Simulation summary

AlAs (sheared by +1.2% between the [001] and [110] axes) was studied in MACE-MPA-0+D3(BJ) (machine-learned potential), where its strain energy E_s equals 0.500 meV per atom and its shear component of the stress tensor equals 0.589 GPa. 3R-CuAlO2 (uniaxially strained by +0.8% along [11-20]) was studied in PET-OMat-S (machine-learned potential), where its strain energy E_s equals 0.495 meV per atom and its applied uniaxial stress (σ > 0 for tension) equals 1.944 GPa.